First-principles data

Crystal & System & Functional & Remark & In 3d BE shift vs. mean In BE of the defect-free film [eV] \\
\hline
amorphous InGaZnO4 of low density (5.53 g/cm³) & In atom (with a share of the trapped electrons; neighbours O at 2.07, 2.17, 2.25 and 2.40 Å; nearest metal In at 2.92 Å; 3.01 Å from the defect) at interstitial H (charge -1; as a hydroxyl; nearest metals In at 2.5 Å, In at 2.7 Å, Zn at 2.7 Å, In at 2.7 Å and In at 2.9 Å) & HSE06 ΔSCF on r2SCAN geometries & not checked against measurements; a learned potential made the glass; metals trap two of the electrons, and in HSE06 such forms are almost never as stable as charge +1; includes a lasting rearrangement of the glass; without the cell's charged background, about 0.2 eV higher per unit of positive charge & -0.16 \\